CuAu-I GaAlAs2, substitutional nickel on the gallium site (Ni_Ga), an ordered alloy, with the pure elements as reservoirs
functional: rev-vdW-DF2 with HSE06 band edges
remark: not checked against measurements
formation energy with Fermi level in mid gap: 1.64 eV
most stable charge with Fermi level in mid gap: -1 e

S3 Se1 Zn4 (space group P-43m), substitutional hafnium on the zinc site (Hf_Zn), an ordered alloy, with the pure elements as reservoirs
functional: rev-vdW-DF2 with HSE06 band edges
remark: not checked against measurements
formation energy with Fermi level in mid gap: 0.15 eV
most stable charge with Fermi level in mid gap: 2 e

Al3 As4 In1 (space group P-43m), molybdenum at an interstitial site (Mo_i), an ordered alloy, with the pure elements as reservoirs
functional: rev-vdW-DF2 with HSE06 band edges
remark: a lower state may be missing; not checked against measurements
formation energy with Fermi level in mid gap: 3.39 eV
most stable charge with Fermi level in mid gap: 0.00 e

Mg1 Se8 Zn7 (space group F-43m), substitutional manganese on the magnesium site (Mn_Mg), an ordered alloy, with the pure elements as reservoirs
functional: r2SCAN with HSE06 band edges
remark: not checked against measurements
formation energy with Fermi level in mid gap: 0.91 eV
most stable charge with Fermi level in mid gap: 0.00 e

tetragonal MgF2, substitutional iridium on the magnesium site (Ir_Mg), with the pure elements as reservoirs
functional: rev-vdW-DF2 with HSE06 band edges
remark: not checked against measurements
formation energy with Fermi level in mid gap: 9.13 eV
most stable charge with Fermi level in mid gap: 1 e

Al7 B1 N8 (space group Cm), substitutional arsenic on the nitrogen site (As_N), an ordered alloy, on the 2a site with 1 B + 3 Al neighbours at a mean 1.83 Å, with the pure elements as reservoirs
functional: r2SCAN with HSE06 band edges
remark: not converged with the cell's size; not checked against measurements
formation energy with Fermi level in mid gap: 5.41 eV
most stable charge with Fermi level in mid gap: 0.00 e

luzonite Ga3AlAs4, substitutional sulfur on the arsenic site (S_As), an ordered alloy, with the pure elements as reservoirs
functional: rev-vdW-DF2 with HSE06 band edges
remark: not checked against measurements
formation energy with Fermi level in mid gap: -0.34 eV
most stable charge with Fermi level in mid gap: 1 e

Mg1 Se2 Zn1 (space group P-4m2), substitutional antimony on the magnesium site (Sb_Mg), an ordered alloy, with the pure elements as reservoirs
functional: HSE
remark: not checked against measurements
formation energy with Fermi level in mid gap: 3.82 eV
most stable charge with Fermi level in mid gap: 1 e
formation energy with Fermi level at valence band top (charge +3): 1.52 eV
formation energy with Fermi level at valence band top (charge +2): 1.68 eV
formation energy with Fermi level at valence band top (charge +1): 2.35 eV
formation energy with Fermi level at valence band top (charge 0): 4.45 eV

Al4Sb3As (space group P-43m), Zr on Al's site, an ordered alloy, with the pure elements as reservoirs
functional: r2SCAN+rVV10 with HSE06 band edges
remark: not checked against measurements
formation energy with Fermi level in mid gap: 0.84 eV
most stable charge with Fermi level in mid gap: 1 e

1T-HfS2 (space group P-3m1), ruthenium at an interstitial site (Ru_i), with the pure elements as reservoirs
functional: HSE
remark: a lower state may be missing; a hybrid suits this metal reservoir poorly; not checked against measurements
formation energy with Fermi level in mid gap: -0.30 eV
most stable charge with Fermi level in mid gap: 2 e
formation energy with Fermi level at valence band top (charge +2): -2.16 eV
formation energy with Fermi level at valence band top (charge 0): 1.08 eV
formation energy with Fermi level at valence band top (charge -1): 2.84 eV

Bi1 Sb1 Te3 (space group P2/m), substitutional lithium on the antimony site (Li_Sb), an ordered alloy, with the pure elements as reservoirs
functional: rev-vdW-DF2 with HSE06 band edges
remark: an unsure finite-size correction; not checked against measurements
formation energy with Fermi level in mid gap: -1.16 eV
most stable charge with Fermi level in mid gap: -2 e

Al3 In1 P4 (space group P-43m), substitutional bismuth on the indium site (Bi_In), an ordered alloy, with the pure elements as reservoirs
functional: r2SCAN with HSE06 band edges
remark: not checked against measurements
formation energy with Fermi level in mid gap: 2.37 eV
most stable charge with Fermi level in mid gap: 1 e

clausthalite (PbSe), substitutional potassium on the lead site (K_Pb), with the pure elements as reservoirs
functional: HSE
remark: not checked against measurements
formation energy with Fermi level in mid gap: -1.16 eV
most stable charge with Fermi level in mid gap: -1 e
formation energy with Fermi level at valence band top (charge -1): -0.80 eV

cubic perovskite SrTiO3, substitutional lithium on the titanium site (Li_Ti), with the pure elements as reservoirs
functional: r2SCAN with HSE06 band edges
remark: not checked against measurements
formation energy with Fermi level in mid gap: 7.00 eV
most stable charge with Fermi level in mid gap: -3 e

Al8SbAs7 (space group F-43m), Ta on Al's site, an ordered alloy, on the 16e site with 4 As neighbours at a mean 2.48 Å, with the pure elements as reservoirs
functional: HSE
remark: a hybrid suits this metal reservoir poorly; not checked against measurements
formation energy with Fermi level in mid gap: 2.70 eV
most stable charge with Fermi level in mid gap: 0.00 e
formation energy with Fermi level at valence band top (charge +2): 1.83 eV
formation energy with Fermi level at valence band top (charge +1): 1.99 eV
formation energy with Fermi level at valence band top (charge 0): 2.70 eV

tetragonal BaTiO3 (space group P4mm), substitutional silver on the barium site (Ag_Ba), with the pure elements as reservoirs
functional: r2SCAN with HSE06 band edges
remark: the perfect host is probably unstable at 0 K; not checked against measurements
formation energy with Fermi level in mid gap: 7.03 eV
most stable charge with Fermi level in mid gap: -1 e

cubic BP, substitutional tellurium on the phosphorus site (Te_P), with the pure elements as reservoirs
functional: r2SCAN with HSE06 band edges
remark: not checked against measurements
formation energy with Fermi level in mid gap: 3.31 eV
most stable charge with Fermi level in mid gap: 1 e

Al7 N8 Sc1 (space group Cm), gold at an interstitial site (Au_i), an ordered alloy, with the pure elements as reservoirs
functional: r2SCAN with HSE06 band edges
remark: a lower state may be missing; not checked against measurements
formation energy with Fermi level in mid gap: 5.79 eV
most stable charge with Fermi level in mid gap: 1 e

GaAlSb2 (space group P-4m2), Ta on Al's site, an ordered alloy, with the pure elements as reservoirs
functional: HSE
remark: a hybrid suits this metal reservoir poorly; not checked against measurements
formation energy with Fermi level in mid gap: 2.90 eV
most stable charge with Fermi level in mid gap: 0.00 e
formation energy with Fermi level at valence band top (charge +1): 2.69 eV
formation energy with Fermi level at valence band top (charge 0): 2.90 eV

ferroelectric LiNbO3 (space group R3c), potassium at an interstitial site (K_i), with the pure elements as reservoirs
functional: HSE
remark: a lower state may be missing; the guest may have taken a host atom's site; not checked against measurements
formation energy with Fermi level in mid gap: -0.20 eV
most stable charge with Fermi level in mid gap: 1 e
formation energy with Fermi level at valence band top (charge +1): -2.76 eV
formation energy with Fermi level at valence band top (charge 0): 1.61 eV

ceria (CeO2) (space group Fm-3m), substitutional cadmium on the cerium site (Cd_Ce), with the pure elements as reservoirs
functional: r2SCAN with HSE06 band edges
remark: not checked against measurements
formation energy with Fermi level in mid gap: 9.71 eV
most stable charge with Fermi level in mid gap: -2 e

galena (PbS) (space group Fm-3m), Bi on S's site, with the pure elements as reservoirs
functional: r2SCAN+rVV10 with HSE06 band edges
remark: not checked against measurements
formation energy with Fermi level in mid gap: 2.42 eV
most stable charge with Fermi level in mid gap: -1 e

orthorhombic SrBi2Ta2O9 (space group Cmc21), substitutional phosphorus on the bismuth site (P_Bi), with the pure elements as reservoirs
functional: r2SCAN with HSE06 band edges
remark: not checked against measurements
formation energy with Fermi level in mid gap: -2.42 eV
most stable charge with Fermi level in mid gap: 2 e

LiNbO3-type LiTaO3, substitutional barium on the tantalum site (Ba_Ta), with the pure elements as reservoirs
functional: r2SCAN with HSE06 band edges
remark: not converged with the cell's size; not checked against measurements
formation energy with Fermi level in mid gap: 7.37 eV
most stable charge with Fermi level in mid gap: -3 e